DFT results

When a defect pair of a silicon dopant on a zirconium site and a calcium dopant on a zirconium site (Si_Zr–Ca_Zr) in baddeleyite (O₂Zr) (charge -1, spin 1/2, about C1 symmetry, nucleus: Zr with 7 O at 2.07 to 2.26 Å, 2.26 Å from the atom with the most spin) is calculated with hybrid DFT (HSE06) (remark: this charge is never the stable one; the isotropic part is numerically unsure by about 3 MHz; the isotropic part lacks core polarization), the principal ⁹¹Zr hyperfine value (smallest in size) is 11.2 MHz, the principal ⁹¹Zr hyperfine value (middle in size) is 12.1 MHz and the principal ⁹¹Zr hyperfine value (largest in size) is 13.0 MHz.